Calculated properties

[HSE06 ΔSCF on r²SCAN geometries] m-hafnia, scandium–vacancy defect pair (Sc(Hf)–v(O)), charge +1, on the O site with 3 Hf at 2.04 to 2.14 Å, atom: Hf with 6 O at 2.02 to 2.15 Å, 2.3 Å from the defect (remark: such values missed their lab check, which had only other elements; the frozen core may make Hf's shifts 10 to 20% too large): core-level Hf 4f binding-energy shift (relative to the perfect crystal) = 0.43 eV
[HSE06-D3(BJ)//r²SCAN+rVV10] α-cristobalite SiO2(101) at a single-silanol coverage of 4.9 groups/nm², etch step (*NH)2(*O)SiF + HF(g) + H2O(g) → (*NH)2SiF2 + *OH + H2O(g) (HF breaking the Si-O back bond, with H2O as the proton's relay; NH in place of two of the site's O neighbours), simulation box with 1.63 nm² in-plane area (remark: r2SCAN+rVV10 missed its lab check on barriers; a lower path may exist): activation barrier (from the adsorbed state) = 1.99 eV, transition-state energy (relative to the separated reactants) = 0.77 eV, reverse barrier (from the adsorbed products) = 1.49 eV